Q: What does r2SCAN give for a Ta-on-Si substitution (Ta(Si)) in 3C-carborundum in F-43m (charge state +1)?
A: The on-site force constant of Ta (in any direction) is 34.2 eV/Å².

Task: estimate the r2SCAN result for an O atom (bonded to 1 In and 2 Ga at 1.90 to 2.06 Å) in amorphous In-Ga-Zn oxide (In:Ga:Zn = 2:2:1) (defect-free, quenched sample 3) (remark: such values missed their lab check; a learned potential made the glass).
Answer: quadrupole coupling C_Q of ¹⁷O 5.60 MHz and field-gradient asymmetry η 0.36

Task: estimate the scalar-relativistic MP2 result for the isolated neutral Xe–Os diatomic system (lowest electronic state found, relative to the separated-atom limit) (remark: not checked against measurements; lacks spin-orbit coupling, which matters here).
Answer: interaction energy (1.2 Å apart) 141.8 eV, interaction energy (1.3 Å apart) 93.23 eV, interaction energy (1.4 Å apart) 61.07 eV, interaction energy (1.5 Å apart) 40.18 eV, interaction energy (1.6 Å apart) 26.53 eV and interaction energy (1.8 Å apart) 11.48 eV

Task: estimate the r2SCAN+rVV10 result for a Si atom (bonded to 3 H and N; one of 3 alike) of intact adsorbed trisilylamine on dried amorphous SiO2, with strained, exposed Si and 1.4 free OH per nm² (coverage 0.69 per nm²) (remark: one small patch, and a learned potential made the glass; the surface is metastable, as it has a lower form; at best metastable, as a reacted form is lower).
Answer: shortest bond length Si-H 1.47 Å, longest bond length Si-H 1.48 Å, bond length Si-N 1.82 Å and height above the adsorbate-free surface's top heavy atom 0.3 Å